First-principles data

When TlCuF6 in R-3, No. 148 is calculated with r2SCAN+rVV10, the net magnetization is 0.00 Bohr magnetons per atom.
When YMgGa in P-62m is calculated with r2SCAN meta-GGA, the net magnetization is 0.00 Bohr magnetons per atom.
When Ag2PdBr6 in P-31m is calculated with HSEsol, the net magnetization is 0.00 Bohr magnetons per atom.
When Be11C4N2 in Amm2, No. 38 is calculated with r2SCAN meta-GGA, the net magnetization is 0.00 Bohr magnetons per atom.
We ran r2SCAN meta-GGA on U4CPS2 in R-3m, No. 166 (remark: the magnetic order is undecided) and found that its net magnetization is 0.08 Bohr magnetons per atom.
We ran r2SCAN+U on CuFe2F8 in C2/m, No. 12 and found that its net magnetization is 0.00 Bohr magnetons per atom.
When UPtGa2 in Cmcm, No. 63 is calculated with DFT (PBE), the net magnetization is 0.00 Bohr magnetons per atom.
We ran r2SCAN+rVV10 on LiEuF3 in P63/mmc, No. 194 (remark: the magnetic order is undecided) and found that its net magnetization is 1.40 Bohr magnetons per atom.
We ran r2SCAN meta-GGA on UO2Br2 (uranyl bromide) in Pnma, No. 62 and found that its net magnetization is 0.00 Bohr magnetons per atom.
When AgBS2 in I-42d, No. 122 is calculated with HSEsol, the net magnetization is 0.00 Bohr magnetons per atom.
We ran DFT (PBE) on La2HfN3F in P4/nmm, No. 129 and found that its net magnetization is 0.00 Bohr magnetons per atom.
When Ni3C (nickel carbide) in R-3c, No. 167 is calculated with r2SCAN meta-GGA, the net magnetization is 0.00 Bohr magnetons per atom.
We ran DFT (PBE) on ordered CoSb0.75As2.25 in R3, No. 146 and found that its net magnetization is 0.00 Bohr magnetons per atom.
When RbNaBeF4 in P3m1 is calculated with r2SCAN meta-GGA, the net magnetization is 0.00 Bohr magnetons per atom.
When SbTeBr in Pnma is calculated with r2SCAN+rVV10, the net magnetization is 0.00 Bohr magnetons per atom.
We ran r2SCAN+U on spinel cadmium ferrite and found that its net magnetization is 0.00 Bohr magnetons per atom.